DFT results

According to HSE06, Ca on Al's site next to F on O's site in alpha-Al2O3 (R-3c) (charge +2, spin 1, about C1 symmetry, nucleus: Al with 6 O at 1.80 to 2.13 Å, 6.47 Å from the atom with the most spin) (remark: the isotropic part lacks core polarization) has a ²⁷Al isotropic hyperfine coupling constant of -12.4 MHz and a b(²⁷Al) = (A_∥ − A_iso)/2 of 0.30 MHz.
At the r2SCAN on HSE06 geometries level, the N vacancy complexed with a substitutional Mg impurity at the Al site in AlN (charge +1, spin 1/2, about Cs symmetry, nucleus: Al with 4 N at 1.87 to 1.92 Å, 2.98 Å from the atom with the most spin, mean of 2 alike) (remark: the isotropic part lacks core polarization) shows a ²⁷Al isotropic hyperfine coupling constant of 7.52 MHz and a b(²⁷Al) = (A_∥ − A_iso)/2 of 0.61 MHz.